Calculated properties

- tetragonal MnPd12Au3 [P4/mmm], neutral palladium antisite on the gold site (site 1 of 2), 32-atom supercell, referenced to the pure elements: r2SCAN+rVV10 (remark: doubtful: it includes the strain energy of another functional's geometry) formation energy 0.33 eV
- hexagonal Y3RuAl3Sn2(10-10) [P-62m], d_slab = 18.6 Å: r2SCAN+SOC (remark: doubtful: it includes the strain energy of another functional's geometry) specific surface energy 1.16 J m-2
- monoclinic GaAl7P7As [Cm], neutral lithium interstitial, 32-atom supercell, referenced to the pure elements: r2SCAN+D3(BJ)-ATM formation energy 0.45 eV
- lanthanum vanadite, (100) surface slab, thickness ≈ 8 Å: PBEsol+DMFT (remark: not the ground state) maximum long-time d-shell magnetic moment in the paramagnetic phase 1.889 μ_B, max. d-shell μ_inst 2.127 μ_B
- tetragonal Pt2AgGa2(100) [P4/mbm], d_slab = 7.4 Å: TASK N(E) within ~0.2 eV of E_F 0.277 states/eV per atom
- trigonal W2TiSiC4(11-20) [P3m1], d_slab = 6.4 Å: r2SCAN+SOC (remark: doubtful: the cells may differ in a second way, such as a distortion that only some of them made, so their differences needn't come from the stated change) vacuum work function 4.50 eV
- cubic NiPt3Si8 [Pm-3m]: MACE-MPA-0 (machine-learned potential) Hill shear modulus 28.75 GPa, Hill Young's modulus E_H 80.92 GPa, ω_max(Γ) of the simulation cell 312.2 1/cm, energy relative to the composition-weighted average of NiSi2 and PtSi2 in their Fm-3m forms 5.948 meV per atom, VRH Poisson's ratio 0.407, longitudinal sound velocity v_l (polycrystalline) 4.907 km/s
- TiCrMnAl [F-43m], (110) surface, 8.4 Å film: PBEsol N(E) within ~0.2 eV of E_F 1.017 states/eV per atom, DOS spin polarization near E_F -20.09 %, maximum local spin moment 2.690 μ_B
- La2Pd3NiGa2 [P3m1]: PBEsol N(E) within ~0.4 eV of E_F 0.583 states/eV per atom
- Fe5Ir6Ga [C2/m]: HSE06 (remark: not the ground state) N(E) within ~0.4 eV of E_F 0.422 states/eV per atom, DOS spin polarization near E_F -18.49 %, maximum local spin moment 3.504 μ_B
- rhombohedral Ag4Cu3Al(11-20) [R3m], d_slab = 7.0 Å: r2SCAN+SOC vacuum work function 4.21 eV
- tetragonal BaAlGeF(101) [P4/nmm], d_slab = 3.9 Å: r2SCAN specific surface energy 0.65 J m-2
- monoclinic Ga5PAs2Sb2(010) [Cm], d_slab = 8.2 Å: BEEF-vdW (remark: doubtful: it includes the strain energy of another functional's geometry) specific surface energy 0.53 J m-2
- Mg2GeO4 [Imma], Bi substituting for Ge, 12.5% Bi: r2SCAN+D3(BJ)-ATM total magnetization of the cell 1 μ_B, maximum local spin moment 0.178 μ_B
- monoclinic HfTi3Ge2Si6 [C2], antimony substituting for germanium (10-fold site), 1/6 substitution: SOGGA11 (remark: doubtful: it includes the strain energy of another functional's geometry) substitutional energy 0.63 eV
- monoclinic ZrPtSe4 [C2/m], ultrathin sheet, 1-layer: HSE06+D3 VBM depth below vacuum 5.73 eV
- MgPd5Te [P4/mmm], Se substituting for Te, 1 in 4: PBEsol N(E) within ~0.4 eV of E_F 0.295 states/eV per atom
- BaAs2 [Pc]: PBEsol calculated widest DOS gap near the Fermi level E_F 0.313 eV, calculated energy gap between occupied and unoccupied states 0.313 eV
- triclinic In3AsSb2 [P1], germanium substituting for indium (next to 3 As, 2 In and 1 Sb), 1/18 substitution: LDA N(E) within ~0.4 eV of E_F 0.367 states/eV per atom
- monoclinic ScZr5N6(010) [C2/m], d_slab = 9.6 Å: HISS calculated band gap 0.00 eV
- tetragonal CaPdMnGe2(100) [I-4m2], d_slab = 8.3 Å: r2SCAN mean nearest-neighbour (NN) spacing 2.600 angstrom, height difference between the highest and lowest nuclei in the film 6.632 angstrom, closest atom–atom distance 2.453 angstrom
- monoclinic MoWPt2 [C2/m]: AM05 N(E) within ~0.4 eV of E_F 0.662 states/eV per atom
- monoclinic Mg2HfGa5 [C2/m], silicon substituting for gallium (next to 8 Ga and 4 Hf), 1/20 substitution: r2SCAN (remark: doubtful) N(E) within ~0.4 eV of E_F 0.332 states/eV per atom
- Ti2MoAl5 [P4/mmm], Nb substituting for Ti (site 2 of 2), 1 in 8: r2SCAN N(E) within ~0.4 eV of E_F 0.603 states/eV per atom
- hexagonal nickel carbide(11-20) [P6_322], d_slab = 6.8 Å: r2SCAN+rVV10 (remark: doubtful: it includes the strain energy of another functional's geometry) specific surface energy 2.80 J m-2
- hexagonal Sc2Fe3Si(10-10) [P6_3/mmc], d_slab = 12.7 Å: PBEsol specific surface energy 2.35 J m-2
- LaMnO3 [Pnma], neutral Mn-on-La antisite, 40-atom cell: r2SCAN+rVV10 total magnetization of the cell 36 μ_B, maximum local spin moment 4.300 μ_B
- MoAs2 [C2/m], (010) surface, 8.2 Å film: PBEsol N(E) within ~0.2 eV of E_F 0.586 states/eV per atom
- Li2UBr6 [C2/m]: PBEsol magnetic moment 0.22 μB per atom
- HfTiSSe3, neutral titanium antisite on the hafnium site in a sheet, 36-atom supercell: r2SCAN thickness between the outermost atoms 3.147 angstrom, mean outward relaxation of the nearest neighbours around the defect -0.082 angstrom, largest atomic shift in the host crystal 0.090 angstrom
- Sc5Pd4Al, (101) film, about 10 Å thick ({510} on the underlying cubic axes), with Au for the outermost Pd: PBEsol calculated band gap 0.00 eV
- trigonal MgScGa [P31m], tin substituting for gallium (next to 6 Mg and 3 Sc), 1/9 substitution: r2SCAN a-axis length 7.023 angstrom, unit-cell edge length c 4.265 angstrom, average distance from the impurity site to the 9 nearest atoms 2.907 angstrom, relative change in volume per atom 1.792 %